Simulation summary

When CaFe2O4-type monocalcium gallate is calculated with DFT-r2SCAN, the ρ is 5.63 g/cc, the energy above the convex hull of competing phases is 8 meV atom⁻¹ and the cohesive energy (E_coh) is 5.18 eV per atom.

We ran DFT-r2SCAN on ZrAsTe in #71 and found that its volume per atom is 24 Å3/atom.

We ran DFT-r2SCAN on Tl2Sb2O(PO4)2 in P21 and found that its magnetic moment is 0.0 μB/atom.

We ran r²SCAN+rVV10 on CuAsTe2 in C2/m and found that its volume per atom is 27 Å3/atom.

When Y2Ca2TeSe3 in #139 is calculated with DFT-r2SCAN, the spectral width of the transparent region above the lowest plasmon frequency is 0.00 eV, the width of the photon-energy range with indefinite permittivity is 0.00 eV, the CIE 1976 a,b chroma is 32, the L* is 31, the colour coordinate a* is 28 and the CIE 1976 colour parameter b* is -14.

When Mo2Zr2Hf4ON(112) in #139 is calculated with DFT-r2SCAN, the workfunction is 3.5 eV.

When NaRb2SbSeS3 in #8 is calculated with r²SCAN+rVV10, the volume per atom is 29 Å3/atom.

We ran r²SCAN+U on nickel(II) niobate in #14 and found that its ρ is 5.51 g/cc and its energy above the convex hull of competing phases is 23 meV atom⁻¹.

When Mo3SeS5 in #33 is calculated with HSE06+D3, the volume per atom is 17 Å3/atom.

When Al5Se8 in R-3m is calculated with r²SCAN+rVV10, the ρ is 4.68 g/cc, the energy above the convex hull of competing phases is 162 meV atom⁻¹, the cohesive energy (E_coh) is 3.90 eV per atom and the density of states at the Fermi level is 0.44 per eV per atom.

We ran DFT-HSE06 on Be2MgTe3 in #9 and found that its calculated bandgap is 2.8 eV.

We ran Boltzmann equation in PET-MAD, on a structure that the potential relaxed and DFT didn't on CuLaO2 in #166 (temperature: 300) and found that its off-diagonal fraction κOD/κL at 300 K (phonon Boltzmann transport, MLFF) is 0.84 %, its fractional four-phonon scattering rate Γ4/Γ_tot of heat-carrying phonons at 300 K from the Boltzmann transport equation (BTE) using an ML interatomic potential is 19.1 %, its thermal-conductivity-weighted median phonon mean free path at 300 K from the BTE with a machine-learning interatomic potential is 174.0 nm, its κph(300 K) along a from Boltzmann transport with a machine-learned force field is 14.05 W/m·K, its κ_lat along the b axis at 300 K from the phonon Boltzmann equation with a machine-learned potential is 14.05 W/m·K and its c-axis lattice thermal conductivity at 300 K from the Boltzmann transport equation with a machine-learned potential is 16.01 W/m·K.